DFT results

crystal, system, method, remark, net spin on the atom (in its Voronoi cell) [electrons]
c-silicon, "(Sn_Si–Si_i) defect complex, charge +1, spin 1/2, about Cs symmetry, nucleus: Sn with 5 Si at 2.52 to 2.68 Å, part of the defect, 2.68 Å from the atom with the most spin", r2SCAN on HSE06 geometries, this charge is never the stable one, 0.013